First-principles data

Crystal; Space group; Case; Functional; Remark; Result
RuCo5Al6; No. 65; (010) face, thickness t = 6.0 Å; DFT-PBEsol; -; electronic DOS in a window of about ±0.2 eV centered on the Fermi energy 1.134 states/eV per atom
Cu2SnTe3; No. 44; (100) face, thickness t = 4.3 Å; DFT (LDA); -; electron affinity χ 4.4 eV
Ag2TeSeS; Cm; -; PET-OMat-S (machine-learned potential); -; incompressibility 22 GPa
YPd2Sn; No. 194; neutral Sn on the Y site (SnY), 32-atom simulation cell, with respect to the elemental phases; DFT-HSE06; doubtful: it includes the strain energy of another functional's geometry; formation energy 2.0 eV
Sc2Cr2CSi2; No. 12; (100) face, thickness t = 4.2 Å; vdW-DF-cx; -; "electronic DOS in a window of about ±0.2 eV centered on the Fermi energy 0.745 states/eV per atom; spin polarization around the Fermi energy 24.67 %; largest local spin magnetic moment μ_spin 2.980 μB"
famatinite Cu3SbS4; -; Se substituting for Sb (SeSb), 1/4 substitution; SOGGA11; doubtful: it includes the strain energy of another functional's geometry; substitutional energy 1.9 eV
Ti12C3ON2; No. 35; -; MACE-MPA-0 (machine-learned potential); -; "Hill shear modulus 103.0 GPa; VRH Young's modulus 262.5 GPa; frequency of the highest optical mode at Γ in the computed cell 600.6 cm^-1; ν_VRH 0.275; longitudinal sound velocity v_l (polycrystalline) 8.334 km/s; polycrystalline shear wave velocity 4.644 km/s"
In2GeSTe2; No. 107; (110) face, thickness t = 8.9 Å; DFT-HSE06; doubtful: it includes the strain energy of another functional's geometry; surface energy 0.1 J/m2
RbTlS5; No. 8; neutral vacancy on the S sublattice (VS) (site 1 of 3), 28 atoms/cell; DFT-HSE06; -; "theoretical largest energy gap near the Fermi level 2.586 eV; theoretical energy gap between occupied and unoccupied states 2.586 eV"
PtTe2; C2/m; Ga substituting for Pt, 1 in 12; HSE06+D3(BJ); doubtful: it includes the strain energy of another functional's geometry; substitutional energy 0.2 eV
Ru (ruthenium); No. 166; neutral single vacancy (VRu) (site 2 of 2), 36-atom simulation cell, with respect to the elemental phases; DFT-r2SCAN; -; formation energy 2.7 eV
NbV2; No. 227; W substituting for Nb (W_Nb), 1/8 substitution; optB88-vdW; doubtful: it includes the strain energy of another functional's geometry; substitutional energy -0.1 eV